First-principles data

At the DFT-r2SCAN level, monoclinic O7Si2SrZr [C2, monoclinic] shows a minimum first-shell coordination distance d_min of Zr of 2.059 Å and a maximum distance from Zr to its first-shell neighbors of 2.165 Å.
According to DFT-r2SCAN, β-zirconium molybdate has a minimum first-shell coordination distance d_min of Zr of 2.128 Å and a maximum distance from Zr to its first-shell neighbors of 2.311 Å.